A pair made of substitutional tin and copper in an interstitial position (Sn_Si–Cuᵢ) in c-Si (net spin moment: 0 μB for charge +1, 1 μB for charge 0) was studied in r2SCAN meta-GGA (remark: depends on the cell's size; from an extrapolated curve; such barriers missed their lab check, and real ones can be far lower), where its classical capture barrier from the configuration-coordinate curves (electron capture at charge +1) equals 0.28 eV.
Within HISS, a pair made of a substitutional scandium impurity at the hafnium site and copper in an interstitial position (Sc_Hf–Cuᵢ) in monoclinic HfO₂ (P2₁/c, #14) (net spin moment: 0 μB for charge +2, 1 μB for charge +1) (remark: the host also self-traps holes; such barriers missed their lab check, and real ones can be far lower) is found to have a classical capture barrier from the configuration-coordinate curves (hole capture at charge +1) of 0.00 eV and a Marcus capture barrier (hole capture at charge +1) of 0.00 eV.